{"compound": "ordered Sc0.125Al0.875N", "space_group": "Cm", "system": "substitutional B impurity at the Sc site (BSc), an ordered alloy", "method": "DFT-r2SCAN", "displacement of the B atom from the lattice site (charge +1) [Å]": 0.44}